Calculated properties

Crystal	Symmetry	System	Functional	Remark	Result
SiHCl3* dissociating to SiHCl2* + Cl* on Ni/Si-terminated NiSi(111) at 0.6 iPr-dad/nm²	-	1.54 nm² cell, iPr-dad: 1,4-diisopropyl-1,4-diazabutadiene	harmonic transition-state theory on optB88-vdW//rev-vdW-DF2	the same calculation in rev-vdW-DF2 missed its lab check on clean surfaces' barriers; the path may rise further; any barrier to entering the layer is left out; only an estimate, as no saddle converged	log₁₀ of the reaction probability per gas-surface collision at 300 °C, without blocking by the layer -1.7
RuO2	P42/mnm	C trapped at a vacancy of O, C next to 3 Ru, including the vacancy's formation, C taken from diamond, removed O referred to the pure element	DFT-r2SCAN	not checked against measurements; run without spin, though r2SCAN would give the crystal moments	dissolution energy neglecting zero-point vibrations 3.92 eV
3C-SiC	F-43m	interstitial Si, 3C polytype, charge +3, spin 1/2, about C3v symmetry, nucleus: Si with 4 C at 1.81 to 2.01 Å and 1 Si at 2.40 Å, 2.4 Å from the atom with the most spin, mean of 3 alike	DFT-HSE06	the cell is far too small for this state	atomic spin population (Voronoi partitioning) 0.027 electrons; l = 0 projected spin population in the atom's PAW sphere 0.001 electrons; p-projected spin magnetization within the atom's PAW sphere 0.008 electrons; d-orbital spin population in the atom's PAW sphere 0.002 electrons
Ge-F bond cleavage in Ge(OH)3-F by HF in the presence of H3O⁺ in water	-	3 further explicit waters, etchant at 1 mol/L, its parts already together, associative path	B3LYP-D4/C-PCM	this method missed its lab check	rise in G at 25 °C evaluated between the same two points as the ωB97M-V barrier 29.0 kJ mol⁻¹
rocksalt MgO with 1 Sc_Mg and 1 Li_Mg per 16 f.u.	-	lowest arrangement found, stress-free, space group I4/mmm	r²SCAN+rVV10	not checked against measurements	largest deviation of O from its ideal lattice site 0.05 angstrom
tungsten diselenide (WSe2)	P6_3/mmc	2H polytype, in shear on (10-10) along [-12-10], other stresses relaxed	r²SCAN+rVV10	-	initial shear modulus 80 GPa
Al2O3/Al0.25Ga0.75N(0001)	-	O atom (bonded to 3 Al at 1.75 to 1.89 Å; 1.9 Å from the defect's centre; 3.0 Å into the amorphous Al2O3 from the interface at the Ga face (0001) of Al0.25Ga0.75N) at an O vacancy (charge +2; 2.7 Å into the amorphous Al2O3 from the interface at the Ga face (0001) of Al0.25Ga0.75N) in a stack	PBEsol ΔSCF on HSE06 geometries	atoms' shifts narrowly missed their lab check; one small model of the interface; the glass has partly ordered	oxygen 1s binding energy minus its average over the interior of the amorphous Al2O3 lacking the defect 1.15 eV; initial-state term of the O 1s XPS chemical shift, measured from the mean peak position within the amorphous Al2O3 layer of the model without the defect 1.17 eV; screening contribution to the O 1s binding-energy shift with respect to the average inside the a-Al2O3 without the defect -0.02 eV
surface reaction SiH2Cl2_ad → SiHCl2_ad + H_ad on Si-terminated WSi2(112) (tetragonal phase) in the presence of 6.4 coadsorbed Br per nm²	-	1.24 nm² cell	harmonic transition-state theory on optB88-vdW//rev-vdW-DF2	the same calculation in rev-vdW-DF2 missed its lab check on clean surfaces' barriers; the layer has a lower arrangement that the search missed; the barrier may be too high, as the path starts above the reactants' lowest state; the surface itself rearranges; the layer rearranges into a higher form than its reference, and a lower one may exist	log₁₀ of the reaction probability per gas-surface collision at 300 °C, without blocking by the layer -14.1
(101) surface of α-cristobalite SiO2 with 4.9 Q³ silanols/nm²	-	band of the antisymmetric deformation of CH3 bonded to C (12 modes per cell) at the reacting site after the step O-H* + Hf(OiPr)4 → O-Hf(OiPr)3* + iPrOH, 1.6 nm² cell	DFT-PBEsol	not checked against measurements; another conformer than in r2SCAN+rVV10; the product may have lower forms	infrared intensity per cell for polarization perpendicular to the surface 16 km/mol
Sn-substituted Hf0.5Zr0.5O2 (monoclinic, P21/c) with a Sn cation fraction of 6.25%	-	clamped to the polar phase's (111) plane at +2% biaxial strain, in its own lowest orientation, one quasi-random Hf15Zr15Sn2O64 cell	HSE06 on r²SCAN+rVV10 geometries	not checked against measurements	energy above the polar Pca2_1 film -0.9 meV per formula unit
initially bare MgO(100), then modified (O replaced by 2 F: 11.4 per nm²)	-	recoil ejection of MgF from the surface, kick along the outward normal to the group MgF as a whole with ligands that it shared with its neighbours, which has 4 Mg-F and 1 F-Mg bonds to the surface and whose Mg lies 0.45 Å below the highest atom, 1.41 nm² cell at 0 K, one trajectory after a recoil of 13.8 eV	r²SCAN molecular dynamics	-	net spin moment inside the atomic spheres of the MgF at 60.04 fs 0.00 μ_B; net spin moment inside the atomic spheres of the MgF at 74.71 fs 0.00 μ_B; net spin moment inside the atomic spheres of the MgF at 90.9 fs 0.00 μ_B; net spin moment inside the atomic spheres of the MgF at 110.11 fs 0.10 μ_B
interstitial H near the interface of SiO2 with GaN of either polarity	-	1.2 Å into the GaN from interface 1, the Ga face, (0001), of GaN against SiO2, bonded to 1 N at charge +1, bonded to 1 Ga at charge -1	HISS	one site in one model; its depth differs with its charge; the same calculation in HSE06 missed its lab check	trap energy E_T − E_V for the +1/-1 transition, with respect to the GaN valence band 2.26 eV
ZrO2 in the polar orthorhombic Pca2_1 structure with Ca replacing 3.12% of the cations and O vacancies on 1.56% (compensating) and 3.12% (uncompensated) of the O sites	-	stress-free, one quasi-random Zr31CaO61 cell, uniform polarization reversal through the tetragonal structure	HSE06 on r²SCAN+rVV10 geometries	-	calculated electronic band gap (at the transition state) 2.05 eV
amorphous Ga-Zn-O with Ga:Zn = 2:1	-	Ga atom (bonded to 4 O; 3.78 Å from the defect) at an O vacancy with one H 3.5 Å away (charge -1; as H on metal; the missing O was bonded to 2 Ga and 1 Zn; the metals nearest to the vacant site are Ga at 1.3 Å, Ga at 1.8 Å, Zn at 2.1 Å, Ga at 3.2 Å and Ga at 3.5 Å)	DFT-r2SCAN	not checked against measurements; a learned potential made the glass; metals trap two of the electrons; without the cell's charged background, about 0.2 eV higher per unit of positive charge; with the core hole its sign may differ	initial-state ΔBE(Ga 1s) vs. the Ga mean in the defect-free film 0.02 eV; initial-state contribution to the Ga 1s binding energy shift, referenced to the same atom with no defect present -0.06 eV
CH3CH2I* → CH3CHI* + H* on Ru(0001) already carrying 11.8 × 10¹⁴ F adatoms/cm²	-	1.02 nm² cell	harmonic transition-state theory on optB88-vdW//rev-vdW-DF2	the same calculation in rev-vdW-DF2 missed its lab check on clean surfaces' barriers; the barrier may be far too high, as the path may not begin at the reactant's lowest pose	log10 of the forward rate constant in s⁻¹ at 200 °C -7.0; log10 of the forward rate constant in s⁻¹ at 300 °C -3.7; log10 of the forward rate constant in s⁻¹ at 400 °C -1.4; log10 of the reverse rate constant in s⁻¹ at 300 °C, per site at unit coverages 11.5; log₁₀ of the reaction probability per gas-surface collision at 300 °C, without blocking by the layer -8.3
bare hexagonal La2O3(0001)	-	Mo atom (bonded to 2 O and 2 Cl, and to O of the surface) of intact adsorbed MoO2Cl2, coverage 0.83 per nm²	r²SCAN ΔSCF on r²SCAN+rVV10 geometries	its lab check passed, but had no case like this; its calibration, in a metal, may not carry over; a little less sure, as it converged slowly; less sure for a transition metal in a compound	Mo 3d5/2 BE (vs. E_vac of the adsorbate-free surface, one-point calibration to experiment) 236.99 eV